Simulation summary

wurtzite ZnO (P63mc), Pb on Zn's site, in its lowest form at each charge / DFT-r2SCAN (remark: not checked against measurements) / relaxation volume (charge 0): 13.8 Å³ / slope of the formation energy with tensile biaxial strain in the (001) plane (charge 0): -115 meV/% / slope of the formation energy with tensile strain under uniaxial stress along [100] (charge 0): -30 meV/%
gaseous Mg(NHMe)(NEtMe), name: (ethylmethylamido)(methylamido)magnesium / ωB97M-V//ωB97X-D3(BJ) / change in the cation's energy on relaxing from the neutral's geometry: -0.27 eV
free-standing SnO₂ in the rutile structure (P42/mnm, (110) slab, thickness = 4 cation layers), 2×1 cell, with 1 × (3 O replaced by 2 N) on each face per 43 Å² cell / r²SCAN+rVV10 (remark: the same calculation in HSE06 missed its lab check; the k-mesh can miss a band edge) / ionisation energy (from the bulk band edge, mean of both faces): 7.79 eV
fluorinated monoclinic HfO2(001), with 7.6 bridging F per nm², O atom (bonded to O and 2 Hf of the surface) of adsorbed atomic O, coverage 0.95 per nm² / r²SCAN on r²SCAN+rVV10 geometries (remark: one of several forms of this termination; the surface is metastable, as it has a lower form) / Bader charge of O (ground state): -0.63 e
a-In-Ga-O (cation ratio In:Ga = 2:1), O atom (neighbours Ga at 1.94 Å (which has 5 O), In at 2.13 Å (6 O), In at 2.23 Å (6 O), In at 2.27 Å (6 O)), defect-free, quenched sample 3, 1 eV broadening, energy scale calibrated to ZnO's measured peak / LAK with a full core hole on r²SCAN geometries (remark: not checked against measurements; a learned potential made the glass) / peak cross-section of the O K-edge absorption (1st of 2 peaks): 1.27 Mb / peak cross-section of the O K-edge absorption (2nd of 2 peaks): 0.52 Mb
a-In-Zn-O (cation ratio In:Zn = 5:1), Zn atom (bonded to 4 O; to 5 O without the defect; 2.25 Å from the defect) at interstitial H (charge -1; as a hydroxyl; nearest metals Zn at 2.2 Å, In at 2.4 Å, In at 2.5 Å, In at 2.7 Å and In at 3.1 Å) / LAK on r²SCAN geometries (remark: such values missed their lab check; a learned potential made the glass; the structure isn't a minimum in HSE06; it may ionize in a larger cell; metals trap two of the electrons, and in HSE06 such forms are almost never as stable as charge +1; includes a lasting rearrangement of the glass) / quadrupole coupling C_Q of ⁶⁷Zn: 28.3 MHz
gaseous MoCl2I, name: dichloroiodomolybdenum / binary-encounter-Bethe (BEB) theory on G0W0 levels//ωB97X-D3(BJ) (remark: not checked against measurements) / peak total electron-impact ionization cross section: 17.4 Å² / electron energy at the peak of the ionization cross section: 64 eV
Si₂H₆(ads) on HfSi(210) (Si-term., b < c < a) / detailed balance with unit sticking on rev-vdW-DF2 (remark: this method missed its lab check on binding energies; an adsorbate has partly split) / log10 of the desorption rate constant in s⁻¹ (200 °C): -3.6 / log10 of the desorption rate constant in s⁻¹ (300 °C): 0.1 / log10 of the desorption rate constant in s⁻¹ (400 °C): 2.7
near-interface O vacancy in HfO₂/Si(001), 6.5 Å into the amorphous HfO2 from interface 1, the upper (001) face of Si against HfO2, total charge +2, reaction: H in the O vacancy + H on a nearby anion → the vacancy + H2 / HISS (remark: one path at one site in one model; the H2 is bound to the site; a doubtful saddle; no saddle lies above both ends; not checked against measurements) / forward barrier: 1.18 eV
outward migration of nitrogen at the Si/Ti-terminated (0001) surface of Ti₅Si₃, the most weakly bound atom of an adsorbed layer of 4.2 N atoms/nm² (2 per cell), with the others left on the surface, from its most stable site 2.15 to 4.3 Å deep to that up to 2.15 Å deep / BEEF-vdW on rescaled rev-vdW-DF2 geometries (remark: not checked against measurements) / overall barrier (without zero-point energy): 3.24 eV
amorphous oxide with a metal composition of In:Ga:Zn = 4:1:1, In atom (with a share of the trapped electrons; neighbours O at 2.09, 2.11 and 2.15 Å; nearest metal In at 2.85 Å; 3.78 Å from the defect) at interstitial H (charge -1; as a hydroxyl; nearest metals Ga at 2.4 Å, In at 2.7 Å, In at 2.7 Å, In at 2.9 Å and In at 3.1 Å) / DFT-r2SCAN (remark: such values missed their lab check, which had only other elements; a learned potential made the glass; metals trap two of the electrons, and in HSE06 such forms are almost never as stable as charge +1; includes a lasting rearrangement of the glass; the sign means little, as η is near 1) / quadrupole coupling C_Q of ¹¹⁵In: -197 MHz / field-gradient asymmetry η: 0.91
HCOOH* dissociation into HCO* and OH* on Cl-precovered Ru(0001) (5.9 Cl/nm²), 1.02 nm² cell / rev-vdW-DF2 (remark: this method missed its lab check on clean surfaces' barriers; the barrier may be too high, as the path starts above the reactants' lowest state; any barrier to entering the layer is left out) / energy of the transition state relative to the gas-phase reactant: 0.06 eV
amorphous oxide with a metal composition of In:Ga:Zn = 1:3:2, In atom (bonded to 4 O and 1 H; to 5 O without the defect; 1.96 Å from the defect) at interstitial H (charge -1; as H on metal; nearest metals Zn at 1.8 Å, In at 2.0 Å, Zn at 2.0 Å, Ga at 3.1 Å and Zn at 3.6 Å) / DFT-r2SCAN (remark: not checked against measurements; a learned potential made the glass; usually not the lowest form at this charge; includes a lasting rearrangement of the glass; without the cell's charged background, about 0.2 eV higher per unit of positive charge; with the core hole its sign may differ) / initial-state In 1s binding-energy shift (relative to its element's mean in the defect-free film): 0.26 eV / initial-state In 1s binding-energy shift (relative to the same atom without the defect): 0.51 eV
elementary step CH₃CH₂OH* → CH₂CH₂OH* + H* on N(CH₃)₂-covered Mo(110) with 4.5 preadsorbed N(CH₃)₂ per nm², 1.12 nm² cell / harmonic transition-state theory on rev-vdW-DF2 (remark: this method missed its lab check on clean surfaces' barriers; the layer rearranges into a higher form than its reference, and a lower one may exist) / log10 of the forward rate constant in s⁻¹ (200 °C): 3.4 / log10 of the forward rate constant in s⁻¹ (300 °C): 5.0 / log10 of the forward rate constant in s⁻¹ (400 °C): 6.1 / log10 of the backward rate constant in s⁻¹ (300 °C, per site at unit coverages): 3.9 / log10 of the reaction probability per collision from the gas (300 °C, if the layer doesn't block it): -8.3
an O vacancy with added H near the interface of amorphous Hf0.5Zr0.5O2 on amorphous SiO2, 1.2 Å into the amorphous Hf0.5Zr0.5O2 from interface 1 / DFT-HSE06 (remark: one site in one model; a metastable level; the passivant doesn't stay bonded at the defect; this method missed its lab check) / transition level above valence band of amorphous Hf0.5Zr0.5O2 (+2/+1): 1.68 eV
zinc-blende GaAs (F-43m), vacancy of Ga next to interstitial H, in its lowest form at each charge / DD-r²SCAN / lowest principal value of the elastic dipole (positive if it expands the crystal) (charge -2, Fermi level at the valence band top): -5.0 eV / middle principal value of the elastic dipole (positive if it expands the crystal) (charge -2, Fermi level at the valence band top): -2.9 eV / highest principal value of the elastic dipole (positive if it expands the crystal) (charge -2, Fermi level at the valence band top): -2.9 eV